DFT results

PBEsol gives thortveitite-type Mg2P2O7 an electron band mass of 0.46 mₑ.